Simulation summary

According to transition-state theory on r2SCAN+rVV10, the reaction [C2H3O2]* + WF6 → F* + [C2H3O2]WF5 at a full inhibitor layer of acetic acid (bound by AcOH + OH* → C2H3O2* + H2O; 3.4 per nm²) on a-SiO₂ (4.1 OH/nm²) (lateral cell area 1.45 nm², under 10 Pa of gas) (remark: not checked against measurements; an unconfirmed saddle; one patch of a glass that a learned potential made; the slab has a lower form; with estimated vibrations) has a log10 of the net rate per site in s⁻¹, ignoring competing reactions (250 °C) of -9.2, a log10 of the net rate per site in s⁻¹, ignoring competing reactions (400 °C) of -7.4 and a log10 of the net rate per site in s⁻¹, ignoring competing reactions (550 °C) of -6.2.